Computed values

At the DFT-r2SCAN level, Ge solute atom in the [001]-tilt Σ5 (310) symmetric grain boundary of bcc Mo (lowest-energy site, one solute atom per 0.78 nm²) shows a d<sub>min</sub>(Ge-Mo) at the Ge solute of 2.54 Å, a Bader charge of solute Ge of -0.61 e and a V<sub>Vor</sub>(Ge solute) of 16.3 Å3.